DFT (LDA) gives a P-on-Te substitution (site 2 of 3) in tsumoite (BiTe) (1 in 18) (remark: doubtful) a net spin moment of the cell of 0.235 μB and a largest spin moment on one atom of 0.025 μB.

DFT-PBE gives a Cd-on-Al substitution in rhombohedral perovskite LaAlO3 (1 in 8) a net spin moment of the cell of 1 μB and a largest spin moment on one atom of 0.117 μB.

DFT-PBEsol predicts that Au substituting for Mg (site 2 of 2) in high-temperature clinoenstatite (MgSiO3) in C2/c (1 in 8) has a net spin moment of the cell of 1 μB and a largest spin moment on one atom of 0.538 μB.

DFT-PBEsol predicts that a Co-on-Pt substitution in half-Heusler TiPtGe in F-43m (1 in 8) (remark: doubtful) has a net spin moment of the cell of 0.000 μB and a largest spin moment on one atom of 0.000 μB.

PBEsol+D3 gives a neutral N vacancy (next to 3 Si) in tetragonal GeSi5N8 in I-4 (28-atom cell) a net spin moment of the cell of 0.958 μB and a largest spin moment on one atom of 0.286 μB.

PBEsol+D3 predicts that an As-on-S substitution (site 1 of 4) in trigonal InGa3S4 in P3m1 (1 in 16) (remark: doubtful) has a net spin moment of the cell of 0.465 μB and a largest spin moment on one atom of 0.112 μB.

optB88-vdW gives a N-on-O substitution in cubic perovskite SrZrO3 (4.17% N) a net spin moment of the cell of 1 μB and a largest spin moment on one atom of 0.398 μB.

DFT (r2SCAN) gives a vanadium-on-Mo substitution in a sheet of MoSe2 (14.3% V) a net spin moment of the cell of 1 μB and a largest spin moment on one atom of 0.632 μB.

PBE+D3(BJ) gives Sb substituting for Se (site 2 of 3) in In3GaSe3S in P3m1 (1 in 12) (remark: doubtful) a net spin moment of the cell of 0.333 μB and a largest spin moment on one atom of 0.086 μB.

PW91 gives an O-on-N substitution (site 3 of 4) in monoclinic GeSi2N4 in P21/m (1 in 16) a net spin moment of the cell of 0.999 μB and a largest spin moment on one atom of 0.311 μB.

DFT-PBE gives a neutral Al vacancy in rhombohedral ScAlO3 in R3c (40-atom cell) a net spin moment of the cell of 2.998 μB and a largest spin moment on one atom of 0.383 μB.

PBE+U gives an Ag-on-Mg substitution in tetragonal MgZnO2 in P-4m2 (1 in 8) a net spin moment of the cell of 1 μB and a largest spin moment on one atom of 0.309 μB.